First-principles data

Compound, Symmetry, Case, Functional, Ionization potential [eV]
Li2O, Fm-3m, (111) surface, r2SCAN, 4.11